BaSr2O3 in Immm, no. 71 / r²SCAN / formation energy from the elements: -2.9 eV atom⁻¹
Pb3Zn2S5 in C2/m, no. 12 / rev-vdW-DF2 (remark: doubtful: it includes the strain energy of another functional's geometry) / formation energy from the elements: -0.6 eV atom⁻¹
zircon-type LuVO4 in I41/amd / r²SCAN / formation energy from the elements: -3.3 eV atom⁻¹
MgCd2ZnO4 in C2/m / GGA-PBEsol / formation energy from the elements: -1.5 eV atom⁻¹
Hf3Co2Zn3 in P-62m, no. 189 / HSE (remark: doubtful: it includes the strain energy of another functional's geometry) / formation energy from the elements: -0.2 eV atom⁻¹
Ba3Sr3Ca in P6_3/m, no. 176 / HSE (remark: doubtful: it includes the strain energy of another functional's geometry) / formation energy from the elements: 0.0 eV atom⁻¹
Ba3Pd2Zn4 in C2/m, no. 12 / LDA / formation energy from the elements: -0.3 eV atom⁻¹
Tl2LiAgBr2Cl2 in Pmm2, no. 25 / MACE-MPA-0 (machine-learned potential) / formation energy from the elements: -1.1 eV atom⁻¹
BaCaO2 in Pnma, no. 62 / HSE / formation energy from the elements: -2.7 eV atom⁻¹
Sc6Al2O in Fm-3m / GGA-PBEsol / formation energy from the elements: -1.0 eV atom⁻¹
La3SnSb2 in Immm, no. 71 / r²SCAN / formation energy from the elements: -1.2 eV atom⁻¹
Al4InGaP4As2 in Cm, no. 8 / HSE / formation energy from the elements: -0.6 eV atom⁻¹
Pd2InSb in P2_1/c, no. 14 / r²SCAN+SOC (remark: doubtful: it includes the strain energy of another functional's geometry) / formation energy from the elements: -0.5 eV atom⁻¹
SnPbHgO2Cl2 in Cm, no. 8 / GGA-PBEsol / formation energy from the elements: -1.0 eV atom⁻¹
Ag4Cu in I4/m, no. 87 / SevenNet-0 (machine-learned potential) / formation energy from the elements: 0.1 eV atom⁻¹
Ta3NbAs4Se4 in C2, no. 5 / PET-OMat-S (machine-learned potential) / formation energy from the elements: -0.6 eV atom⁻¹
Hf3PtS4Te4 in P2/m, no. 10 / HSE06+D3(BJ) (remark: doubtful: it includes the strain energy of another functional's geometry) / formation energy from the elements: -1.0 eV atom⁻¹
SrCa4Bi2O2 in Pmm2, no. 25 / r²SCAN / formation energy from the elements: -2.0 eV atom⁻¹
La2ScZn in P4mm / r²SCAN / formation energy from the elements: -0.1 eV atom⁻¹
CSnPb2 in Pmn21 / r²SCAN / formation energy from the elements: 0.8 eV atom⁻¹
NiAs-type MgSe in P6_3/mmc, no. 194 / optB88-vdW / formation energy from the elements: -1.3 eV atom⁻¹ [experiment: MgSe (phase not stated): formation enthalpy -272.9 kJ/mol]
Pd5Ag7 in C2/m, no. 12 / WC (remark: doubtful: it includes the strain energy of another functional's geometry) / formation energy from the elements: 0.0 eV atom⁻¹
MnFe in P-3m1, no. 164 / GGA-PBEsol / formation energy from the elements: 0.0 eV atom⁻¹
Y3AsP2O12 in C222, no. 21 / HSE / formation energy from the elements: -2.8 eV atom⁻¹
Ga3AlB4N8 in P3m1, no. 156 / HSE / formation energy from the elements: -0.6 eV atom⁻¹
HfTiTe4 in Imma, no. 74 / HSE (remark: doubtful: it includes the strain energy of another functional's geometry) / formation energy from the elements: -0.9 eV atom⁻¹
MnNiS4 in C2/m, no. 12 / HSE (remark: doubtful: it includes the strain energy of another functional's geometry) / formation energy from the elements: -0.4 eV atom⁻¹
Ba4IrCuZn2 in P-6m2 / PET-OMat-S (machine-learned potential) / formation energy from the elements: -0.2 eV atom⁻¹
ZrBi in P213 / r²SCAN / formation energy from the elements: -0.5 eV atom⁻¹
Sn6Ge2Te5Se3 in Immm, no. 71 / r²SCAN / formation energy from the elements: -0.2 eV atom⁻¹
MgIn4GaO8 in R3m / r²SCAN / formation energy from the elements: -1.9 eV atom⁻¹
LaPrAg2O5 in Cm / mBEEF (remark: doubtful: it includes the strain energy of another functional's geometry) / formation energy from the elements: -2.1 eV atom⁻¹